DFT results

| compound | system | functional | remark | result |
|---|---|---|---|---|
| the aqueous cleavage of the Si-F bond of Si(OSiH3)(OH)2-F (a cluster model of fluorinated SiO2) by water | 3 further explicit waters, in pure water, an alternative to the lowest path found, associative path | ωB97M-V/SMD//B3LYP-D4 | this method missed its lab check | ΔG‡(25 °C, largest rise from reactants or any earlier minimum) 73.3 kJ/mol |
| the aqueous cleavage of the Si-O bond of Si(NH2)(OH)2-OSiH3 (a cluster model of silicon oxynitride) by water | 3 further explicit waters, in pure water, associative path | ωB97M-V/C-PCM//B3LYP-D4 | this method missed its lab check; probably overstates the barrier, as another protonated group would leave first | ΔG‡(25 °C, largest rise from reactants or any earlier minimum) 70.6 kJ/mol; log10(k_Eyring/s⁻¹) per bond at 25 °C in pure water 0.4 |
| aqueous SiF3-OSi(NH2)3 + HF + H3O⁺ reaction (Si–O cleavage, silicon oxynitride cluster model) | 3 further explicit waters, etchant at 1 mol/L, its parts already together, associative path | LC-ωPBE-D3(BJ)/SMD//B3LYP-D4 | this method missed its lab check | ΔG‡(25 °C, largest rise from reactants or any earlier minimum) 40.9 kJ/mol; per-bond log10 TST rate (rate in s⁻¹) for 1 M preassociated etchant at T = 25 °C 5.6 |
| the aqueous cleavage of the Si-N bond of Si(NHSiH3)F2-NHSiH3 (a cluster model of silicon nitride) by water (helped by H3PO4) | 3 further explicit waters, etchant at 1 mol/L, an alternative to the lowest path found, associative path | LC-ωPBE-D3(BJ)/SMD//B3LYP-D4 | this method missed its lab check; ωB97M-V's Si-N barriers are far below those from measured etch rates | ΔG‡(25 °C, largest rise from reactants or any earlier minimum) 69.3 kJ/mol |
| aqueous cleavage of the Si-O bond of Si(CH3)2-O in the ring Si(CH3)2O(SiH2O)2 (a cluster model of a low-k organosilicate) by water | 3 further explicit waters, in pure water, direct path with no adduct | PBE0-D3(BJ)/SMD//B3LYP-D4 | this method missed its lab check | ΔG‡(25 °C, largest rise from reactants or any earlier minimum) 130.7 kJ/mol; log10(k_Eyring/s⁻¹) per bond at 25 °C in pure water -10.1 |
| reaction SiH2(OH)-SiH2OH + F⁻ (Si-Si cleavage, aqueous, Si cluster model) | 3 further explicit waters, etchant at 1 mol/L, an alternative to the lowest path found, associative path | ωB97M-V/SMD//B3LYP-D4 | this method missed its lab check | ΔG‡(25 °C, largest rise from reactants or any earlier minimum) 66.1 kJ/mol |
| aqueous cleavage of the Ge-H bond of GeH(GeH3)2-H (a cluster model of germanium) by HO2⁻ (keeping its O-O bond) | 3 further explicit waters, etchant at 1 mol/L, an alternative to the lowest path found, direct path with no adduct | r2SCAN-D4/SMD//B3LYP-D4 | this method missed its lab check; ωB97M-V's barriers for Ge and SiGe are far above those from measured etch rates | ΔG‡(25 °C, largest rise from reactants or any earlier minimum) 119.0 kJ/mol |
| Ge–O bond cleavage in Ge(GeH3)3–OH (germanium cluster model) by H3PO4 in aqueous solution | 3 further explicit waters, etchant at 1 mol/L, an alternative to the lowest path found, direct path with no adduct | ωB97M-V/SMD//B3LYP-D4 | this method missed its lab check; rough, as a constrained structure stands in for a saddle | ΔG‡(25 °C, largest rise from reactants or any earlier minimum) 60.3 kJ/mol |
| combined attack of H3PO4 and H3O⁺ on a Si(OH)3-OSi(OH)3 cluster representing SiO2 with Si–O bond rupture in aqueous medium | 3 further explicit waters, etchant at 1 mol/L, its parts already together, associative path | LC-ωPBE-D3(BJ)/SMD//B3LYP-D4 | this method missed its lab check | ΔG‡(25 °C, largest rise from reactants or any earlier minimum) 59.4 kJ/mol; per-bond log10 TST rate (rate in s⁻¹) for 1 M preassociated etchant at T = 25 °C 2.4 |
| aqueous reaction Si(NH2)2(OH)-NHSiH3 + OH⁻ (Si–N scission, SiN_x cluster model) | 3 further explicit waters, etchant at 1 mol/L, an alternative to the lowest path found, associative path | ωB97M-V/SMD//B3LYP-D4 | this method missed its lab check; ωB97M-V's Si-N barriers are far below those from measured etch rates | ΔG‡(25 °C, largest rise from reactants or any earlier minimum) 63.7 kJ/mol |
| aqueous-phase Si–N bond rupture by the F⁻ ion at a corner SiH-NH linkage (silicon nitride modelled as a Si4(NH)6 cage with H on its other corners) | 3 further explicit waters, etchant at 1 mol/L, associative path | PBE0-D3(BJ)/SMD//B3LYP-D4 | this method missed its lab check; ωB97M-V's Si-N barriers are far below those from measured etch rates | ΔG‡(25 °C, largest rise from reactants or any earlier minimum) 51.4 kJ/mol; decadic logarithm of the Eyring–Polanyi rate per bond in s⁻¹ at 25 °C with etchant at 1 mol dm⁻³ 3.8 |
| aqueous cleavage of the Hf-N bond of Hf(NH2)3-NHHf(NH2)3 (a cluster model of a nitrogen-rich nitride of Hf) by water | 3 further explicit waters, in pure water, hydrolysis | PBE0-D3(BJ)/SMD//B3LYP-D4 | this method missed its lab check; the metal has fewer neighbors than in many solids, so may react far more easily than its film; the metal may hold too few waters; ωB97M-V's barriers on metals are below measured ones; forms with a further bridge, which can be much lower, were left out | ΔG‡(25 °C, largest rise from reactants or any earlier minimum) 47.6 kJ/mol; log10(k_Eyring/s⁻¹) per bond at 25 °C in pure water 4.5 |
| the aqueous cleavage of the Ge-Si bond of GeHF2-SiH3 (a cluster model of SiGe) by HF2⁻ | 3 further explicit waters, etchant at 1 mol/L, an alternative to the lowest path found, associative path | LC-ωPBE-D3(BJ)/SMD//B3LYP-D4 | this method missed its lab check; rough, as a constrained structure stands in for a saddle; ωB97M-V's barriers for Ge and SiGe are far above those from measured etch rates | ΔG‡(25 °C, largest rise from reactants or any earlier minimum) 165.9 kJ/mol |
| Si-H scission by F⁻(aq) (SiGe model cluster: Si(GeH3)(SiH3)2-H) | 3 further explicit waters, etchant at 1 mol/L, associative path | PBE0-D3(BJ)/SMD//B3LYP-D4 | this method missed its lab check | ΔG‡(25 °C, largest rise from reactants or any earlier minimum) 124.8 kJ/mol; decadic logarithm of the Eyring–Polanyi rate per bond in s⁻¹ at 25 °C with etchant at 1 mol dm⁻³ -9.1 |
| aqueous cleavage of the Si-Br bond of Si(SiH3)3-Br (a cluster model of silicon after a halogen's etch) by water (helped by F⁻) | 3 further explicit waters, etchant at 1 mol/L, an alternative to the lowest path found, direct path with no adduct | r2SCAN-D4/SMD//B3LYP-D4 | this method missed its lab check; rough, as a constrained structure stands in for a saddle | ΔG‡(25 °C, largest rise from reactants or any earlier minimum) 31.2 kJ/mol |
| aqueous cleavage of the Si-O bond of Si(CH2Cl)(OH)2-OSiH3 (a cluster model of a low-k film or a silane's monolayer) by acid hydrolysis with H3O⁺ | 3 further explicit waters, etchant at 1 mol/L, associative path | ωB97M-V/SMD//B3LYP-D4 | this method missed its lab check; probably too high, as the hydronium must stay beside the bond | ΔG‡(25 °C, largest rise from reactants or any earlier minimum) 93.6 kJ/mol; decadic logarithm of the Eyring–Polanyi rate per bond in s⁻¹ at 25 °C with etchant at 1 mol dm⁻³ -3.6; log10 k_Eyring (second order, per bond, k in L mol⁻¹ s⁻¹, dilute limit, 25 °C) -3.6 |
| Zr–O bond scission in Zr(OH)3-OZr(OH)3, a molecular model of ZrO2, via acidic hydrolysis with H3O⁺ in water | 3 further explicit waters, etchant at 1 mol/L, hydrolysis | ωB97M-V/C-PCM//B3LYP-D4 | this method missed its lab check; the metal has fewer neighbors than in many solids, so may react far more easily than its film; the metal may hold too few waters; ωB97M-V's barriers on metals are below measured ones; forms with a further bridge, which can be much lower, were left out | ΔG‡(25 °C, largest rise from reactants or any earlier minimum) 91.3 kJ/mol; decadic logarithm of the Eyring–Polanyi rate per bond in s⁻¹ at 25 °C with etchant at 1 mol dm⁻³ -3.2 |
| the aqueous cleavage of the Sn-O bond of Sn(OH)3-OZn(OH)(H2O)2 (a cluster model of an oxide of In, Ga, Zn or Sn, such as IGZO or ITO) by acid hydrolysis with H3O⁺ | 3 further explicit waters, etchant at 1 mol/L, hydrolysis | LC-ωPBE-D3(BJ)/SMD//B3LYP-D4 | this method missed its lab check; the metal has fewer neighbors than in many solids, so may react far more easily than its film; the metal may hold too few waters; ωB97M-V's barriers on metals are below measured ones; forms with a further bridge, which can be much lower, were left out | ΔG‡(25 °C, largest rise from reactants or any earlier minimum) 73.1 kJ/mol; decadic logarithm of the Eyring–Polanyi rate per bond in s⁻¹ at 25 °C with etchant at 1 mol dm⁻³ 0.0 |
| the aqueous cleavage of the Ge-Si bond of GeH-Si at a corner of a ten-atom cage cut from silicon and capped with H, as on a (111) face, with Si elsewhere (a cluster model of SiGe) by HF2⁻ | 3 further explicit waters, etchant at 1 mol/L, direct path with no adduct | ωB97M-V/SMD//B3LYP-D4 | this method missed its lab check; ωB97M-V's barriers for Ge and SiGe are far above those from measured etch rates | ΔG‡(25 °C, largest rise from reactants or any earlier minimum) 168.7 kJ/mol; decadic logarithm of the Eyring–Polanyi rate per bond in s⁻¹ at 25 °C with etchant at 1 mol dm⁻³ -16.8; log10 k_Eyring (second order, per bond, k in L mol⁻¹ s⁻¹, dilute limit, 25 °C) -16.8 |
| oxidation of the Si–H bond in Si(OH)3-H by peracetic acid in aqueous solution | 3 further explicit waters, etchant at 1 mol/L, multistep oxidation | LC-ωPBE-D3(BJ)/SMD//B3LYP-D4 | this method missed its lab check | ΔG‡(25 °C, largest rise from reactants or any earlier minimum) 121.2 kJ/mol; decadic logarithm of the Eyring–Polanyi rate per bond in s⁻¹ at 25 °C with etchant at 1 mol dm⁻³ -8.4 |
| aqueous cleavage of the Si-C bond of Si(CH2SiH3)(OH)2-CH2SiH3 (a cluster model of SiC or SiCO) by water (helped by H2PO4⁻) | 3 further explicit waters, etchant at 1 mol/L, an alternative to the lowest path found, direct path with no adduct | PBE0-D3(BJ)/SMD//B3LYP-D4 | this method missed its lab check | ΔG‡(25 °C, largest rise from reactants or any earlier minimum) 151.7 kJ/mol |
| wet chemical oxidation of the In-P bond in InP (cluster model InCl2(H2O)-PH2) by aqueous H2O2 | 3 further explicit waters, etchant at 1 mol/L, multistep oxidation | ωB97M-V/SMD//B3LYP-D4 | this method missed its lab check; probably too high, as this functional overestimates saddles with a long O-O bond; the metal has fewer neighbors than in many solids, so may react far more easily than its film; the metal may hold too few waters; ωB97M-V's barriers on metals are below measured ones | ΔG‡(25 °C, largest rise from reactants or any earlier minimum) 110.9 kJ/mol; decadic logarithm of the Eyring–Polanyi rate per bond in s⁻¹ at 25 °C with etchant at 1 mol dm⁻³ -6.6 |
| aqueous-phase HOCl oxidation of the Si(OH)3-SiH3 cluster model of Si at its Si-Si bond | 3 further explicit waters, etchant at 1 mol/L, an alternative to the lowest path found, multistep oxidation | PBE0-D3(BJ)/SMD//B3LYP-D4 | this method missed its lab check | ΔG‡(25 °C, largest rise from reactants or any earlier minimum) 68.1 kJ/mol |
| reaction SiH2(SiH3)-SiH3 + F⁻ (Si-Si cleavage, aqueous, Si cluster model) | 3 further explicit waters, etchant at 1 mol/L, associative path | DLPNO-CCSD(T)/CBS//B3LYP-D4 plus ωB97M-V/SMD solvation | this method missed its lab check; rough, as its top isn't a saddle | ΔG‡(25 °C, largest rise from reactants or any earlier minimum) 110.4 kJ/mol; decadic logarithm of the Eyring–Polanyi rate per bond in s⁻¹ at 25 °C with etchant at 1 mol dm⁻³ -6.5 |
| reaction of H3O⁺(aq) with the low-k SiOCH model cluster Si(CH3)2(OH)-OSiH3 that hydrolyzes the Si–O bond | 3 further explicit waters, etchant at 1 mol/L, an alternative to the lowest path found, direct path with no adduct | PBE0-D3(BJ)/SMD//B3LYP-D4 | this method missed its lab check; probably too high, as the hydronium must stay beside the bond | ΔG‡(25 °C, largest rise from reactants or any earlier minimum) 105.2 kJ/mol |
| Si-F hydrolysis of Si(OSiH3)(OH)2-F (fluorinated SiO2 cluster model, aqueous, HF-assisted) | 3 further explicit waters, etchant at 1 mol/L, an alternative to the lowest path found, associative path | ωB97M-V/SMD//B3LYP-D4 | this method missed its lab check | ΔG‡(25 °C, largest rise from reactants or any earlier minimum) 80.8 kJ/mol |
| the aqueous cleavage of the Si-Si bond of SiH-Si under the dimer of a nine-atom cage cut from Si(100) and capped with H (a cluster model of silicon) by F⁻ | 3 further explicit waters, etchant at 1 mol/L, direct path with no adduct | ωB97M-V/C-PCM//B3LYP-D4 | this method missed its lab check | ΔG‡(25 °C, largest rise from reactants or any earlier minimum) 117.2 kJ/mol; decadic logarithm of the Eyring–Polanyi rate per bond in s⁻¹ at 25 °C with etchant at 1 mol dm⁻³ -7.7 |
| attack of HF2⁻ on Si(OH)3-OHf(OH)3 (a cluster representing hafnium silicate) that breaks the Si–O bond in water | 3 further explicit waters, etchant at 1 mol/L, associative path | ωB97M-V/SMD//B3LYP-D4 | this method missed its lab check; the metal has fewer neighbors than in many solids, so may react far more easily than its film; the metal may hold too few waters; forms with a further bridge, which can be much lower, were left out | ΔG‡(25 °C, largest rise from reactants or any earlier minimum) 51.5 kJ/mol; decadic logarithm of the Eyring–Polanyi rate per bond in s⁻¹ at 25 °C with etchant at 1 mol dm⁻³ 3.8 |
| aqueous Si-N acid hydrolysis of Si(NH2)3-NH2 (SiN cluster model) with H3O⁺ | 3 further explicit waters, etchant at 1 mol/L, an alternative to the lowest path found, associative path | LC-ωPBE-D3(BJ)/SMD//B3LYP-D4 | this method missed its lab check; ωB97M-V's Si-N barriers are far below those from measured etch rates | ΔG‡(25 °C, largest rise from reactants or any earlier minimum) 44.8 kJ/mol |
| oxidation of the Ge–H bond in the Ge cluster model GeH(GeH3)2-H by H2O2 in aqueous solution | 3 further explicit waters, etchant at 1 mol/L, one-step oxidation | DLPNO-CCSD(T)/CBS//B3LYP-D4 plus ωB97M-V/SMD solvation | this method missed its lab check; B3LYP-D4 and ωB97M-V disagree, so the saddle may be misplaced; ωB97M-V's barriers for Ge and SiGe are far above those from measured etch rates | ΔG‡(25 °C, largest rise from reactants or any earlier minimum) 132.1 kJ/mol; decadic logarithm of the Eyring–Polanyi rate per bond in s⁻¹ at 25 °C with etchant at 1 mol dm⁻³ -10.4 |
| oxidation of the Si–Si bond in the silicon cluster model SiHF2-SiH3 by HO2⁻ in aqueous solution | 3 further explicit waters, etchant at 1 mol/L, an alternative to the lowest path found, multistep oxidation | PBE0-D3(BJ)/SMD//B3LYP-D4 | this method missed its lab check; rough, as a constrained structure stands in for a saddle | ΔG‡(25 °C, largest rise from reactants or any earlier minimum) 76.2 kJ/mol |
| reaction of aqueous H3PO4 with Si(SiH3)3-H (a cluster model of silicon) that breaks the Si-H bond | 3 further explicit waters, etchant at 1 mol/L, direct path with no adduct | ωB97M-V/SMD//B3LYP-D4 | this method missed its lab check | ΔG‡(25 °C, largest rise from reactants or any earlier minimum) 117.6 kJ/mol; decadic logarithm of the Eyring–Polanyi rate per bond in s⁻¹ at 25 °C with etchant at 1 mol dm⁻³ -7.8; log10 k_Eyring (second order, per bond, k in L mol⁻¹ s⁻¹, dilute limit, 25 °C) -7.8 |